Computed values

At the r2SCAN+D3(BJ) level, gallium substituting for cadmium (Ga_{Cd}) in K2CdAsH (P21/m) (1-in-8 replacement) (remark: doubtful) shows a net spin moment of the cell of 0.000 μB and a largest spin moment on one atom of 0.000 μB.